First-principles data

Compound; Symmetry; System; lab value; Method; Result
rhombohedral BiMg2FeO6; R3; -; -; r²SCAN; formation energy -1.93 eV per atom
monoclinic Ho2Mo2C3; C2/m; (001) face; -; r²SCAN; surface energy γ 1.95 J/m²
cubic LaAlO3; Pm-3m; (110) surface; -; r²SCAN; surface energy γ 1.65 J/m²
sinoite (disilicon dinitride oxide); -; -; -; the Bethe-Salpeter equation (on r2SCAN's bands); "lowest singlet exciton binding energy from the Bethe–Salpeter equation 0.573 eV; energy of the lowest singlet exciton relative to the lowest triplet 139.8 meV; lowest bright exciton oscillator strength for optimally polarised light 0.5 per nm³; total oscillator strength of the lowest bright exciton 0.16 per nm³; energy of the first non-dark singlet exciton relative to the lowest singlet 0.000 meV; energy offset ΔE of the lowest optically bright exciton from the lowest singlet state 0.000 meV"
rhombohedral Pm6BiO12; R-3; -; -; r²SCAN; "mass density 7.26 g/cm^3; decomposition energy (negative if stable) 20 meV atom⁻¹; D(E_F) 0.42 per eV per atom"
triclinic Li4Cu2Ag3; P-1; -; -; r²SCAN; bulk modulus B_0 60 GPa
O3-lithium cobalt dioxide; -; -; density 5010 kg/m³ (298 K); r2SCAN+U; "mass density 5.10 g/cm^3; decomposition energy (negative if stable) -58 meV atom⁻¹"
tetragonal LiBeAs; P4/nmm; -; density 3.41 g/cm³ (ZrSiS type, single crystal); HSE06; "calculated min. direct gap 1.92 eV; mass density 3.52 g/cm^3; decomposition energy (negative if stable) -108 meV atom⁻¹"
Sc5Se7; C2/m; -; -; r²SCAN; calculated E_gap 0.00 eV
tetragonal Zr4Zn2O; P4/mmm; (103) face; -; r²SCAN; surface energy γ 1.73 J/m²
tetragonal AgCuZnSiTe4; I-4; temperature: 300; -; r2SCAN+rVV10; "r2SCAN-BTE phonon thermal conductivity at 300 K, maximised over all directions 3.41 W/mK; direction-averaged phonon thermal conductivity of the isotopically pure crystal at 300 K from the Boltzmann transport equation with r2SCAN 3.34 W/mK; r2SCAN BTE 4ph share of heat-carrying phonon scattering at T = 300 K 20.0 %; κ-weighted median phonon MFP (r2SCAN, BTE, 300 K) 97.0 nm; r2SCAN phonon thermal conductivity in the a direction at 300 K from Boltzmann transport theory 3.41 W/mK; lattice thermal cond. κ_latt ∥ b (T = 300 K, r2SCAN, Boltzmann eq.) 3.41 W/mK"
CdAlAsSe; R3m; temperature: 300, bands: hse06, carriers: electrons, doping: 19; -; AMSET without the carriers' screening of phonons (r2SCAN's bands fitted to HSE06's, with spin-orbit coupling); "μ_n at 300 K from AMSET 596 cm² V⁻¹ s⁻¹; AMSET electron mobility along the second-best axis at 300 K 588 cm² V⁻¹ s⁻¹; relative contribution of polar optical phonons to electron scattering in the pure crystal at 300 K 97 %; Fröhlich scattering rate for electrons in the pristine material at 300 K 21.2 per ps; electron mobility at n = 10¹⁹ cm⁻³ and 300 K (AMSET) 274 cm² V⁻¹ s⁻¹; σ (AMSET, n_e = 10¹⁹ cm⁻³, T = 300 K) 438 S/cm"